First-principles data

HfSiO<sub>4</sub> covered by CrHf; r2SCAN (remark: a learned potential made the glass); vacuum work function of the electrode cleaved from the insulator 3.43 eV; ideal work of separation with unrelaxed surfaces 2.51 J/m²
PtS<sub>2</sub>/WTe<sub>2</sub> heterobilayer; r2SCAN+rVV10 with HSE06 band edges (remark: this method failed a lab check: barrier for holes); E<sub>v</sub>(WTe<sub>2</sub>) - E<sub>v</sub>(PtS<sub>2</sub>) 2.02 eV
Ni<sub>9</sub>Ge<sub>2</sub>Si in P4/mmm; r2SCAN; bulk elastic modulus 223 GPa
InAs/AlAs on In0.9625Ga0.0375P(001); HSE06 with spin–orbit coupling; E<sub>c</sub>(AlAs) - E<sub>c</sub>(InAs) 0.791 eV; E<sub>v</sub>(InAs) - E<sub>v</sub>(AlAs) 0.557 eV; calculated bandgap of InAs 0.317 eV; calculated bandgap of AlAs 1.67 eV
film of monoclinic ZrSe<sub>3</sub>(001) on cubic SrN<sub>2</sub>O<sub>6</sub>(100), fit 2; r2SCAN+rVV10 with HSE06 band edges; E<sub>v</sub>(ZrSe<sub>3</sub>) - E<sub>v</sub>(SrN<sub>2</sub>O<sub>6</sub>) 3.99 eV; E<sub>c</sub>(ZrSe<sub>3</sub>) - E<sub>c</sub>(SrN<sub>2</sub>O<sub>6</sub>) -0.844 eV
film of orthorhombic TlI(010) on cubic BaSnO<sub>3</sub>(110); r2SCAN+rVV10 with HSE06 band edges; E<sub>v</sub>(TlI) - E<sub>v</sub>(BaSnO<sub>3</sub>) 1.85 eV; E<sub>c</sub>(TlI) - E<sub>c</sub>(BaSnO<sub>3</sub>) 1.52 eV
film of cubic ZnTe(110) on cubic GeTe(100), fit 3; r2SCAN+rVV10 with HSE06 band edges; E<sub>v</sub>(ZnTe) - E<sub>v</sub>(GeTe) -0.753 eV; E<sub>c</sub>(ZnTe) - E<sub>c</sub>(GeTe) 0.999 eV
P63/mmc Ti2AlN(0001) on Fm-3m MgO(100), fit 2; r2SCAN+rVV10; minimum distance across the interface d<sub>min</sub> 2.47 angstrom; interface dipole 2.67 eV
tetragonal ZrO<sub>2</sub>(101)/orthorhombic AlInN<sub>2</sub>(010) [wurtzite (10-10)] stack; r2SCAN+rVV10; interface separation energy 1.48 J/m²; minimum distance across the interface d<sub>min</sub> 2.13 angstrom; interface dipole 0.692 eV
cubic ScAl<sub>3</sub>(100)/tetragonal FePt(001) stack; r2SCAN+rVV10; interface separation energy 4.21 J/m²; minimum distance across the interface d<sub>min</sub> 2.41 angstrom; contact potential difference Φ(ScAl<sub>3</sub>) − Φ(FePt) -0.774 eV
tetragonal CrO<sub>2</sub>(110)/hexagonal NbB<sub>2</sub>(10-11) stack; r2SCAN+rVV10; interface separation energy 2.15 J/m²; minimum distance across the interface d<sub>min</sub> 1.37 angstrom; contact potential difference Φ(CrO<sub>2</sub>) − Φ(NbB<sub>2</sub>) 1.65 eV
film of cubic ZnS(110) on rhombohedral Ba<sub>2</sub>NF(10-14); r2SCAN+rVV10 with HSE06 band edges; E<sub>v</sub>(ZnS) - E<sub>v</sub>(Ba<sub>2</sub>NF) -0.257 eV; E<sub>c</sub>(ZnS) - E<sub>c</sub>(Ba<sub>2</sub>NF) 1.31 eV
Co3Ni5 in P2/m; r2SCAN; work of adhesion to MgO(001) (r2SCAN) 0.77 J/m²; r2SCAN ratio of work of adhesion on MgO(001) to work of cohesion 0.14
ZrN(100)/1L WSSe (Se side down); r2SCAN+rVV10 with HSE06 band edges (remark: this method failed a lab check: a barrier's change between two contacts, against spectra); Schottky barrier height for electrons 0.288 eV; Schottky barrier height for holes 1.64 eV
PrPt<sub>4</sub>Ga in P-6m2; r2SCAN; ΔH<sub>f</sub> -0.85 eV/atom
film of orthorhombic BiCuS<sub>2</sub>(001) on orthorhombic CuSbS<sub>2</sub>(001); r2SCAN+rVV10 with HSE06 band edges; E<sub>v</sub>(BiCuS<sub>2</sub>) - E<sub>v</sub>(CuSbS<sub>2</sub>) -0.137 eV; E<sub>c</sub>(BiCuS<sub>2</sub>) - E<sub>c</sub>(CuSbS<sub>2</sub>) -0.575 eV
cubic Ir(111)/TiO<sub>2</sub>(101) (P4<sub>2</sub>/mnm) stack; r2SCAN+rVV10 (remark: this method failed a lab check: work of separation); interface separation energy 1.79 J/m²
amorphous Ta0.9Zr0.1O2.45 on 4H-SiC; dielectric-dependent PBE0 (remark: a learned potential made the glass); calculated insulator band gap 5.62 eV
film of cubic BaS(100) on cubic NaCl(100); r2SCAN+rVV10 with HSE06 band edges; E<sub>v</sub>(BaS) - E<sub>v</sub>(NaCl) 3.06 eV; E<sub>c</sub>(BaS) - E<sub>c</sub>(NaCl) -0.561 eV
I41/amd TiO2(101) on P-3m1 HfS2(0001); r2SCAN+rVV10; interface separation energy 0.268 J/m²; minimum distance across the interface d<sub>min</sub> 2.83 angstrom; interface dipole 0.0534 eV
film of rhombohedral Sb<sub>2</sub>Te<sub>3</sub>(0001) on tetragonal Ag<sub>4</sub>SiO<sub>4</sub>(101); r2SCAN+rVV10 with HSE06 band edges; E<sub>v</sub>(Sb<sub>2</sub>Te<sub>3</sub>) - E<sub>v</sub>(Ag<sub>4</sub>SiO<sub>4</sub>) 0.716 eV; E<sub>c</sub>(Sb<sub>2</sub>Te<sub>3</sub>) - E<sub>c</sub>(Ag<sub>4</sub>SiO<sub>4</sub>) -0.870 eV
orthorhombic MgGeN<sub>2</sub>(100)/orthorhombic ZnGeN<sub>2</sub>(100) stack, fit 2; r2SCAN+rVV10; interface separation energy 4.18 J/m²; minimum distance across the interface d<sub>min</sub> 1.86 angstrom; interface dipole -0.732 eV
P63/mmc CuAlO2(11-20) on C2/c SnNb2O6(100); r2SCAN+rVV10; interface separation energy 0.501 J/m²; minimum distance across the interface d<sub>min</sub> 1.93 angstrom; interface dipole 0.685 eV
cubic KCl(100)/tetragonal SrAu<sub>2</sub>O<sub>4</sub>(112) stack; r2SCAN+rVV10; interface separation energy 0.333 J/m²; minimum distance across the interface d<sub>min</sub> 2.67 angstrom; interface dipole -0.871 eV